Calculations on L12 MnNi3 (+0.8% biaxial strain parallel to (001)) with r²SCAN yield a DOS near E_F (about ±0.2 eV) of 0.487 states/eV per atom, a mean Fermi speed of 4.669 10⁵ m/s, a spin polarization ratio near the Fermi energy of -26.26 %, a maximum site-projected spin moment of 3.631 μ_B, an energy relative to the unstrained structure of 1.136 meV/atom and an average in-plane stress (tensile positive) of 1.948 GPa. As measured, unstrained MnNi3 (Pm-3m) has an ordered moment of 3.18 μB (for Mn, ordered alloy, average Mn moment).
With LDA, we obtain for cubic strontium ruthenium aluminum oxide Sr2RuAlO6 (Fm-3m, no. 225) (+0.5% biaxial strain parallel to (001)) (remark: not the ground state) a DOS near E_F (about ±0.2 eV) of 0.500 states/eV per atom, a spin polarization ratio near the Fermi energy of -2.44 % and a maximum site-projected spin moment of 1.016 μ_B.
Calculations on tetragonal calcium ruthenium platinum silicide CaRuPtSi2 (I-4m2, no. 119) with HSE06 yield a DOS near E_F (about ±0.2 eV) of 0.231 states/eV per atom, a Voigt–Reuss–Hill shear modulus of 93.25 GPa, a polycrystalline Young's modulus (Hill) of 229.0 GPa, a c11 of 281.7 GPa, a c12 of 106.0 GPa and a c13 of 72.65 GPa.
With LDA, we obtain for cubic MgInCu4 intermetallic (F-43m, no. 216) a DOS near E_F (about ±0.2 eV) of 0.440 states/eV per atom.
Calculations on tetragonal Mg5PdIn intermetallic (P4/mmm, no. 123) with PBEsol+SOC yield a DOS near E_F (about ±0.2 eV) of 0.336 states/eV per atom.
With PBEsol, we obtain for tetragonal Cu2Al intermetallic (I4/mmm, no. 139) (at the lattice parameters of Au2Al) a DOS near E_F (about ±0.2 eV) of 0.324 states/eV per atom and a mean Fermi speed of 9.473 10⁵ m/s.
With PBEsol, we obtain for monoclinic BaAu2Bi2 intermetallic (P21/m, no. 11) (at the lattice parameters of BaAu2Sb2) a DOS near E_F (about ±0.2 eV) of 0.318 states/eV per atom.
Calculations on tetragonal Zr2InZn intermetallic (P4/mmm, no. 123) with HSE06 yield a DOS near E_F (about ±0.2 eV) of 0.674 states/eV per atom, a mean Fermi speed of 3.216 10⁵ m/s, a Voigt–Reuss–Hill shear modulus of 37.96 GPa, a polycrystalline Young's modulus (Hill) of 101.3 GPa, a c11 of 123.6 GPa and a c12 of 96.58 GPa.
Calculations on In3Sn2 (P-3m1) with HSE06 yield a DOS near E_F (about ±0.2 eV) of 0.457 states/eV per atom.
Calculations on cubic HfZrMo2 intermetallic (Fm-3m, no. 225) (at the lattice parameters of HfTaMo2) with PBEsol (remark: doubtful: the average over energy may be far from the value at the Fermi level itself, and can even change the other way) yield a DOS near E_F (about ±0.2 eV) of 1.515 states/eV per atom.
Calculations on BaPtGa2 (R-3m) with revTPSS yield a DOS near E_F (about ±0.2 eV) of 0.810 states/eV per atom and a mean Fermi speed of 4.472 10⁵ m/s.
Calculations on tetragonal MgYZn2Hg intermetallic (I-4m2, no. 119) with r²SCAN yield a DOS near E_F (about ±0.2 eV) of 0.528 states/eV per atom.
With AM05+SOC, we obtain for L12 HfPt3 (Pm-3m, no. 221) a DOS near E_F (about ±0.2 eV) of 0.060 states/eV per atom.
With LAK, we obtain for hexagonal scandium palladium silicide ScPdSi (P63/mmc, no. 194) (remark: doubtful) a DOS near E_F (about ±0.2 eV) of 0.463 states/eV per atom.
With LDA, we obtain for hexagonal TaNiAl intermetallic (P-6m2, no. 187) (at the lattice parameters of TaNiGa) a DOS near E_F (about ±0.2 eV) of 0.791 states/eV per atom, a mean Fermi speed of 2.343 10⁵ m/s and a maximum site-projected spin moment of 0.000 μ_B.
Calculations on tetragonal MoAu6Zn intermetallic (P4/mmm, no. 123) with AM05 (remark: doubtful: a missing or small moment may come from starting with too little spin, or none) yield a DOS near E_F (about ±0.2 eV) of 0.922 states/eV per atom and a maximum site-projected spin moment of 0.000 μ_B.
With PBEsol, we obtain for W2CrFe (Fm-3m) (on the lattice of Ta2CrFe) a DOS near E_F (about ±0.2 eV) of 0.712 states/eV per atom, a spin polarization ratio near the Fermi energy of 31.87 % and a maximum site-projected spin moment of 1.770 μ_B.
With LDA, we obtain for orthorhombic molybdenum aluminum silicide MoAlSi (Fdd2, no. 43) a DOS near E_F (about ±0.2 eV) of 0.599 states/eV per atom.
Calculations on Ru2Ag (P-6m2) with rSCAN yield a DOS near E_F (about ±0.2 eV) of 0.644 states/eV per atom, a spin polarization ratio near the Fermi energy of -9.53 % and a maximum site-projected spin moment of 1.203 μ_B.
Calculations on rhombohedral Ca2Rh3Zn intermetallic (R-3m, no. 166) with r²SCAN yield a DOS near E_F (about ±0.2 eV) of 0.743 states/eV per atom.
Calculations on orthorhombic RhIn2 intermetallic (Cmc21, no. 36) with MS-B86bl yield a DOS near E_F (about ±0.2 eV) of 0.395 states/eV per atom.
Calculations on orthorhombic NbAuLi intermetallic (Cmme, no. 67) (at the lattice parameters of NbAuAg) with optB88-vdW yield a DOS near E_F (about ±0.2 eV) of 0.482 states/eV per atom.
With PBEsol, we obtain for orthorhombic ruthenium tungsten oxide RuWO5 (Amm2, no. 38) a DOS near E_F (about ±0.2 eV) of 0.245 states/eV per atom, a Voigt–Reuss–Hill shear modulus of 93.36 GPa, a polycrystalline Young's modulus (Hill) of 245.2 GPa, a Hill-averaged Poisson ratio of 0.313, a v_L (polycrystal) of 7.115 km s⁻¹ and a transverse sound velocity v_t of the polycrystalline aggregate of 3.710 km s⁻¹.
With rev-vdW-DF2+SOC, we obtain for cubic chromium monogermanide (P213, no. 198) (+0.5% biaxial strain parallel to (001)) a DOS near E_F (about ±0.2 eV) of 1.000 states/eV per atom, a maximum site-projected spin moment of 1.002 μ_B and a maximum absolute local orbital moment of 0.005 μ_B.
Calculations on 2H-tantalum disulfide (P63/mmc, no. 194) (+3% strain along the [1-100] axis, no transverse cell relaxation) with HSEsol+SOC yield a DOS near E_F (about ±0.2 eV) of 0.528 states/eV per atom.
Calculations on Bf-titanium monoboride with HSEsol+SOC yield a DOS near E_F (about ±0.2 eV) of 0.340 states/eV per atom and a mean Fermi speed of 5.665 10⁵ m/s.
Calculations on monoclinic tungsten mononitride (Cm, no. 8) with r²SCAN yield a DOS near E_F (about ±0.2 eV) of 0.113 states/eV per atom, a direction-averaged ω_p of 2.346 eV and a direction-averaged resistivity scaling figure of merit (ρ_0λ) of 43.35 10⁻¹⁶ Ω m².
With BEEF-vdW, we obtain for tetragonal Zr4Zn3In intermetallic (P4/mmm, no. 123) a DOS near E_F (about ±0.2 eV) of 0.778 states/eV per atom.
With r²SCAN, we obtain for tetragonal yttrium nickel germanide YNi2Ge2 (I4/mmm, no. 139) a DOS near E_F (about ±0.2 eV) of 0.634 states/eV per atom, a direction-averaged ω_p of 4.862 eV, an ω_p (basal plane) of 4.432 eV, a free-carrier plasma energy in the c direction of 5.625 eV, a direction-averaged resistivity scaling figure of merit (ρ_0λ) of 11.43 10⁻¹⁶ Ω m² and a bulk resistivity × MFP, basal plane of 12.48 10⁻¹⁶ Ω m².
With PBEsol, we obtain for Hf2ZrN (Cmmm) a DOS near E_F (about ±0.2 eV) of 0.445 states/eV per atom and a mean Fermi speed of 3.927 10⁵ m/s.
With r²SCAN, we obtain for tetragonal Ir2PdAl3 intermetallic (P4/mmm, no. 123) (at the lattice parameters of Ir2PdGa3) a DOS near E_F (about ±0.2 eV) of 0.177 states/eV per atom, a direction-averaged ω_p of 5.563 eV, an ω_p (basal plane) of 5.095 eV, a free-carrier plasma energy in the c direction of 6.396 eV, a direction-averaged resistivity scaling figure of merit (ρ_0λ) of 16.13 10⁻¹⁶ Ω m² and a bulk resistivity × MFP, basal plane of 18.55 10⁻¹⁶ Ω m².
Calculations on cubic MnCo intermetallic (Pm-3m, no. 221) with PBEsol yield a DOS near E_F (about ±0.2 eV) of 0.900 states/eV per atom, a mean Fermi speed of 3.222 10⁵ m/s, a spin polarization ratio near the Fermi energy of 81.13 % and a maximum site-projected spin moment of 2.732 μ_B.